compound, case, method, remark, layer-averaged reaction energy per molecule [eV], reaction energy for refilling the vacancy left by the most weakly bound molecule [eV]
bare TiN(100) slab, "full inhibitor layer of methoxytrimethylsilane (bound by SiMe3(OMe) → SiC4H11O* + ½ H2), in-plane cell area 1.78 nm², areal density of 2.2 molecules/nm²", rev-vdW-DF2//r2SCAN+rVV10, r2SCAN+rVV10 missed its lab check on layers' densities and losses; its electronic state is in doubt; this layer may not form, -0.69, -0.80
a-Al₂O₃ with a surface OH coverage of 7.2 per nm², "full inhibitor layer of methanesulfonic acid (bound by MeSO3H + OH* → CH3SO3* + H2O), in-plane cell area 1.11 nm², areal density of 3.6 molecules/nm²", HSE06-D3(BJ)//r2SCAN+rVV10, r2SCAN+rVV10 missed its lab check on layers' densities and losses; one patch of a glass that a learned potential made; the slab has a lower form, -1.14, -0.87
hydroxylated m-ZrO₂(1̄11) with 4.5 × 10¹⁴ bridging OH/cm², "full inhibitor layer of ethanol (bound by EtOH + OH* → C2H5O* + H2O), in-plane cell area 1.33 nm², areal density of 4.5 molecules/nm²", ωB97M-V//r2SCAN+rVV10, r2SCAN+rVV10 missed its lab check on layers' densities and losses, -0.22, -0.23
hydroxylated wurtzite ZnO(0001) (5.6 bridging OH/nm²), "full inhibitor layer of (dimethylamino)trimethylsilane (bound by SiMe3(NMe2) + H* → SiC3H9* + C2H7N), in-plane cell area 1.44 nm², areal density of 2.8 molecules/nm²", rev-vdW-DF2//r2SCAN+rVV10, r2SCAN+rVV10 missed its lab check on layers' densities and losses; this layer may not form, -0.98, -1.08
clean copper (111) surface, "full inhibitor layer of (dimethylamino)trimethylsilane (bound by SiMe3(NMe2) → SiC5H14N* + ½ H2), in-plane cell area 1.48 nm², areal density of 2.7 molecules/nm²", RPBE//r2SCAN+rVV10, r2SCAN+rVV10 missed its lab check on layers' densities and losses; the full layer is unfavourable at 200 °C and 100 Pa; the full layer's count is a toss-up; this layer may not form, 1.94, 2.19
clean tungsten (110) surface, "full inhibitor layer of hexafluoroacetylacetone (enol) (bound by Hhfac → C5HO2F6* + ½ H2), in-plane cell area 1.48 nm², areal density of 2.0 molecules/nm²", rev-vdW-DF2//r2SCAN+rVV10, r2SCAN+rVV10 missed its lab check on layers' densities and losses, -3.72, -3.68
Cu2O(100) with 5.6 bridging OH per nm² (a model of copper's native oxide), "full inhibitor layer of bis(dimethylamino)dimethylsilane (bound by SiMe2(NMe2)2 + H* → SiC4H12N* + C2H7N), 1.43 nm² cell, 1.4 molecules per nm²", r2SCAN+rVV10, this method missed its lab check on layers' densities and losses, -1.29, -1.34
a-HfO₂ with a surface OH coverage of 6.7 per nm², "full inhibitor layer of 3-hexyne (bound by hexyne + H* → C6H11*), in-plane cell area 1.19 nm², areal density of 2.5 molecules/nm²", rev-vdW-DF2//r2SCAN+rVV10, r2SCAN+rVV10 missed its lab check on layers' densities and losses; one patch of a glass that a learned potential made; this layer may not form, -1.67, -1.58
"Si₃N₄ (amorphous, 4.3 F and 4.3 NH per nm² of surface)", "full inhibitor layer of aniline (bound by aniline → C6H6N* + H*, opening a bond of the surface), in-plane cell area 1.16 nm², areal density of 3.4 molecules/nm²", ωB97M-V//r2SCAN+rVV10, r2SCAN+rVV10 missed its lab check on layers' densities and losses; one patch of a glass that a learned potential made; the slab has a lower form; this layer may not form, -1.32, -1.01
a-SiO₂ with a surface OH coverage of 4.1 per nm², "full inhibitor layer of (dimethylamino)trimethylsilane (bound by SiMe3(NMe2) + H* → SiC3H9* + C2H7N), in-plane cell area 1.45 nm², areal density of 2.8 molecules/nm²", optB88-vdW//r2SCAN+rVV10, r2SCAN+rVV10 missed its lab check on layers' densities and losses; one patch of a glass that a learned potential made; the slab has a lower form, -0.98, -0.73
bare Mo(110), "full inhibitor layer of trimethoxy(phenyl)silane (bound by SiPh(OMe)3 → SiC9H13O3* + ½ H2), 1.54 nm² cell, 1.3 molecules per nm²", RPBE//r2SCAN+rVV10, r2SCAN+rVV10 missed its lab check on layers' densities and losses, -0.58, -0.21
OH- and H-passivated Si(100)-(2×1) with one of each on every dimer and the OH groups lined up on a single side of the row, "full inhibitor layer of butanethiol (bound by BuSH + OH* → C4H9S* + H2O), in-plane cell area 1.18 nm², areal density of 3.4 molecules/nm²", optB88-vdW//r2SCAN+rVV10, r2SCAN+rVV10 missed its lab check on layers' densities and losses; this layer may not form, -0.28, -0.27